According to PET-OMat-S (machine-learned potential), tetragonal AgCeCuGe2 in I-4m2, no. 119 (ε_biax = +0.5% in the (001) plane) has an E(ε) − E(0) of 0.353 meV atom⁻¹ and a mean in-plane stress (negative in compression) of 0.597 GPa. At the GGA-PBEsol level, orthorhombic ordered Ga0.75Al0.25P in Amm2, no. 38 (+1.5% (001) biaxial strain, out-of-plane dimension fixed) shows an E(ε) − E(0) of 4.986 meV atom⁻¹ and a mean in-plane stress (negative in compression) of 2.718 GPa. At the PET-OMAD-S (machine-learned potential) level, β-F2Pb (ε_biax = -2.4% in the (001) plane) shows an E(ε) − E(0) of 5.850 meV atom⁻¹ and a mean in-plane stress (negative in compression) of -2.392 GPa. According to PET-OMAD-S (machine-learned potential), rhombohedral C5Ti8 in R-3m, no. 166 (+1.5% uniaxial deformation along [0001]) has an E(ε) − E(0) of 2.289 meV atom⁻¹ and a σ (uniaxial, tension positive) of 4.002 GPa. At the Stillinger-Weber (force field) level, trigonal Cd5S6Zn in P3m1, no. 156 (ε_biax = -0.5% in the (0001) plane) shows an E(ε) − E(0) of 0.526 meV atom⁻¹ and a mean in-plane stress (negative in compression) of -0.725 GPa. According to MACE-MPA-0 (machine-learned potential), Ti2PdZn in P4/mmm (+2% biaxial strain in the (001) plane) has an E(ε) − E(0) of 4.171 meV atom⁻¹ and a mean in-plane stress (negative in compression) of 2.109 GPa. At the SevenNet-0 (machine-learned potential) level, monoclinic GeO8Si2Zr in C2, no. 5 (ε_biax = -1.5% in the (100) plane) shows an E(ε) − E(0) of 0.596 meV atom⁻¹ and a mean in-plane stress (negative in compression) of -0.308 GPa. At the r²SCAN level, monoclinic ordered Si0.5Ge0.5 in Cm, no. 8 (ε_biax = +1.6% in the (010) plane) shows an E(ε) − E(0) of 6.644 meV atom⁻¹ and a mean in-plane stress (negative in compression) of 3.064 GPa. According to SevenNet-l3i5 (machine-learned potential), monoclinic CdO8W2Zn in P2, no. 3 (+1.6% uniaxial deformation along [100]) has an E(ε) − E(0) of 1.123 meV atom⁻¹ and a σ (uniaxial, tension positive) of 1.821 GPa. At the GGA-PBE level, rhombohedral AlGaIn2O6 in R3, no. 146 (+2.4% uniaxial deformation along [1-100], cell otherwise fixed) shows an E(ε) − E(0) of 5.655 meV atom⁻¹ and a σ (uniaxial, tension positive) of 7.086 GPa. At the GGA-PBEsol level, monoclinic O5PTa in C2/c, no. 15 (ε_biax = -3.6% in the (100) plane) shows an E(ε) − E(0) of 22.82 meV atom⁻¹ and a mean in-plane stress (negative in compression) of -7.812 GPa. According to LDA, a two-dimensional structure of As (under an in-plane biaxial strain of -2%) (remark: doubtful) has an E(ε) − E(0) of 8.810 meV atom⁻¹. According to PBE+D3(BJ), trigonal MoS2Te2W in P3m1, no. 156 (ε_biax = -0.75% in the (0001) plane) has an E(ε) − E(0) of 1.707 meV atom⁻¹ and a mean in-plane stress (negative in compression) of -1.672 GPa. At the PET-MAD-S 1.6+D3(BJ) (machine-learned potential) level, trigonal Au6Cs4S5 in P31m, no. 157 (ε_biax = +4.5% in the (0001) plane) shows an E(ε) − E(0) of 7.543 meV atom⁻¹ and a mean in-plane stress (negative in compression) of 0.840 GPa. At the MACE-MPA-0 (machine-learned potential) level, Ru2GeSi in P21 (+1.5% uniaxial strain along [100]) shows an E(ε) − E(0) of 1.546 meV atom⁻¹ and a σ (uniaxial, tension positive) of 2.323 GPa. According to CHGNet 0.3.0 (machine-learned potential), tetragonal Al2CoIr in P4/mmm, no. 123 (+0.8% uniaxial deformation along [100]) has an E(ε) − E(0) of 0.235 meV atom⁻¹ and a σ (uniaxial, tension positive) of 0.838 GPa. At the GGA-PBEsol level, orthorhombic HfNb2O8Zr in Amm2, no. 38 (ε_biax = -2% in the (001) plane) shows an E(ε) − E(0) of 16.94 meV atom⁻¹ and a mean in-plane stress (negative in compression) of -12.60 GPa. According to PET-OMat-S (machine-learned potential), ilmenite NaSbO3 in R-3 (+0.5% biaxial strain in the (0001) plane) has an E(ε) − E(0) of 0.558 meV atom⁻¹ and a mean in-plane stress (negative in compression) of 1.309 GPa. At the SevenNet-0 (machine-learned potential) level, monoclinic CoGe4Ni2Ru in Pm, no. 6 (+1.2% uniaxial deformation along [010]) (remark: doubtful: it relaxed to a cell whose proportions differ from the given one's by over 8%) shows an E(ε) − E(0) of 0.093 meV atom⁻¹ and a σ (uniaxial, tension positive) of 0.177 GPa. According to GGA-PBE, a two-dimensional structure of Pt2SSe5Sn (in-plane uniaxial ε = +1%, ⊥ shortest lattice translation, other dimensions kept constant) has an E(ε) − E(0) of 0.779 meV atom⁻¹ and a σ2D (uniaxial, tensile positive) of 0.676 N/m. At the GFN1-xTB (tight binding) level, trigonal MoS2Se2W in P3m1, no. 156 (+3% (0001) biaxial strain, out-of-plane dimension fixed) shows an E(ε) − E(0) of 19.17 meV atom⁻¹ and a mean in-plane stress (negative in compression) of 5.290 GPa. At the PET-MAD-S 1.6 (machine-learned potential) level, hexagonal AuCuO2Rb6 in P-6m2, no. 187 (ε_biax = +1.2% in the (0001) plane) shows an E(ε) − E(0) of 0.662 meV atom⁻¹ and a mean in-plane stress (negative in compression) of 0.243 GPa. According to PBEsol+D3, trigonal Te in P3221 (-0.8% uniaxial strain along [11-20]) has an E(ε) − E(0) of 0.225 meV atom⁻¹ and a σ (uniaxial, tension positive) of -0.264 GPa. According to GGA-PBEsol, Na2Sr2CS in P-6 (-1.5% uniaxial strain along [0001]) has an E(ε) − E(0) of 1.026 meV atom⁻¹ and a σ (uniaxial, tension positive) of -1.000 GPa. At the GGA-PBEsol level, monoclinic AgAlCu in C2/m, no. 12 (ε_biax = +3% in the (001) plane) (remark: doubtful) shows an E(ε) − E(0) of 1.726 meV atom⁻¹. At the PET-MAD-S 1.6 (machine-learned potential) level, orthorhombic RuTe2 (+3.6% uniaxial deformation along [100]) shows an E(ε) − E(0) of 10.85 meV atom⁻¹ and a σ (uniaxial, tension positive) of 4.131 GPa. According to SCAN, SnSiC2 in P63mc (-1.5% uniaxial strain along [0001]) (remark: doubtful: it includes the strain energy of another functional's geometry) has an E(ε) − E(0) of 0.370 meV atom⁻¹. At the PET-OMAD-S (machine-learned potential) level, In3NPAs in P3m1 (+4.5% biaxial strain in the (0001) plane) shows an E(ε) − E(0) of 33.98 meV atom⁻¹ and a mean in-plane stress (negative in compression) of 5.080 GPa. According to PET-OMat-S (machine-learned potential), orthorhombic ordered Cs0.75Rb0.25Cl in Cmmm, no. 65 (+2% uniaxial deformation along [010]) has an E(ε) − E(0) of 1.403 meV atom⁻¹ and a σ (uniaxial, tension positive) of 0.624 GPa. At the LDA level, 2H graphite (C) (+1% (0001) biaxial strain, out-of-plane dimension fixed) shows an E(ε) − E(0) of 6.560 meV atom⁻¹ and a mean in-plane stress (negative in compression) of 12.57 GPa. At the GGA-PBEsol level, monoclinic NbO5Ta in P21/m, no. 11 (-1.2% uniaxial deformation along [010]) shows an E(ε) − E(0) of 1.620 meV atom⁻¹ and a σ (uniaxial, tension positive) of -2.903 GPa. According to GGA-PBE, monoclinic ordered In0.8Ga0.2Sb in Cm, no. 8 (+2.4% (001) biaxial strain, out-of-plane dimension fixed) (remark: doubtful) has an E(ε) − E(0) of 10.36 meV atom⁻¹.